V$_{5}$Al$_{3}$(100) surface (No. 119), 7.4 Å thick layer / HSEsol / calculated band gap 0.0 eV
Sc$_{3}$NiAl$_{3}$Si$_{2}$ (No. 189) / DFT (LDA) / calculated band gap 0.0 eV